First-principles data

compound	space group	theory	result
ScMgPd$_2$	Fm$\bar{3}$m, no. 225	r2SCAN	shortest Mg–Pd bond length 2.80 Å; shortest Sc–Pd bond length 2.80 Å
Sc$_4$RhCu$_3$	Pmmm, no. 47	r2SCAN	absorptive part of the interband relative permittivity at 0.5 eV 61; absorptive part of the interband relative permittivity at 0.75 eV 24; absorptive part of the interband relative permittivity at 1 eV 14; absorptive part of the interband relative permittivity at 1.25 eV 9.6; absorptive part of the interband relative permittivity at 1.5 eV 10; absorptive part of the interband relative permittivity at 2 eV 7.6